{"formula": "clinopyroxene NaFeGe2O6", "case": "neutral O vacancy (V_{O}) (2-fold site), supercell of 40 atoms", "xc": "r²SCAN+rVV10", "remark": "not the ground state", "computed largest Eg near the Fermi energy [eV]": 1.055, "computed HOMO-LUMO gap [eV]": 1.055}
{"formula": "CaMgLa2", "sg": "P4mm", "case": "(110) surface, 13.0 Å thick layer", "xc": "PBEsol", "electron work function [eV]": 3.0}
{"formula": "Mg2PbSiP4", "sg": "I-4", "xc": "PET-OMat-S+D3(BJ) (machine-learned potential)", "isotropic shear modulus μ (Hill approximation) [GPa]": 28.11, "VRH-averaged elastic modulus E [GPa]": 73.68, "ω_max(Γ) of the simulation cell [cm-1]": 467.7, "mixing energy relative to MgSiP2 and MgPbP2 in the I-42d structure [meV atom⁻¹]": -6.180, "ν_VRH": 0.310, "polycrystalline P-wave velocity [km/s]": 5.289}
{"formula": "TiTa2Nb2", "sg": "C2/m", "case": "(100) surface, 13.4 Å thick layer", "xc": "HISS", "remark": "doubtful: it includes the strain energy of another functional's geometry", "surface formation energy [J/m²]": 3.0}
{"formula": "Ta2VO6", "sg": "C2/m", "case": "(010) surface, 7.4 Å thick layer", "xc": "PBEsol+DMFT", "largest screened d-shell local moment in the paramagnetic phase [μ_B]": 2.949, "maximum equal-time d-shell moment [μ_B]": 3.025}
{"formula": "Sc2InSe", "sg": "R-3m", "case": "Sn-on-In substitution (Sn_{In}), on 1 of 7 sublattice sites", "xc": "MS-B86bl", "remark": "doubtful: it includes the strain energy of another functional's geometry", "substitution energy [eV]": -0.5}
{"formula": "CoRhF6", "sg": "R-3", "case": "(11-20) surface, 12.4 Å film", "xc": "HSE06", "largest atomic spin magnetic moment [μ_B]": 3.294}
{"formula": "SrAgTaS4", "sg": "P21/m", "xc": "r2SCAN", "cell parameter a [Å]": 6.224, "b lattice parameter [Å]": 7.357, "c [Å]": 7.957, "ρ [g/cm3]": 4.732, "mean nearest-neighbour (NN) spacing [Å]": 2.414, "interaxial angle β in the conventional cell [deg]": 103.6}
{"formula": "Zr3GeO8", "sg": "I-42m", "case": "Mo substituting for Zr (8-fold site), 1 in 6", "xc": "PBEsol", "net magnetic moment of the simulation cell (spin only) [μ_B]": 2, "largest atomic spin magnetic moment [μ_B]": 1.591}
{"formula": "FrSnAs", "sg": "P63mc", "case": "(10-10) surface, 7.3 Å thick layer", "xc": "PBEsol", "IP [eV]": 3.0}
{"formula": "WPd2Ag", "sg": "P4/mmm", "xc": "PBEsol", "mean atomic volume [Å³ per atom]": 15}
{"formula": "Ti2V3Ir", "sg": "R-3m", "xc": "PBEsol", "incompressibility [GPa]": 201}